{"formula": "AlGaN2(000-1) contacted by Nb2AlC", "xc": "r2SCAN", "interface energy [J/m^2]": -0.47}
{"formula": "AlGaAs2(001) contacted by YIn", "xc": "r2SCAN", "interface energy [J/m^2]": -0.79}
{"formula": "La3Sn7 on BeTe(001)", "xc": "r2SCAN", "interface energy [J/m^2]": -0.33}
{"formula": "AlGaSb2(001) contacted by ZrGe2", "xc": "r2SCAN", "interface energy [J/m^2]": 0.46}
{"formula": "α-Ga2O3(0001) contacted by TiOs", "xc": "r2SCAN", "interface energy [J/m^2]": 0.96}
{"formula": "TaNi2 on 4H-SiC(0001)", "xc": "r2SCAN", "interface energy [J/m^2]": 1.68}
{"formula": "O-terminated diamond(001) contacted by ZrAg", "xc": "r2SCAN", "interface energy [J/m^2]": -6.62}
{"formula": "BP(110) contacted by VSi2", "xc": "r2SCAN", "interface energy [J/m^2]": 2.14}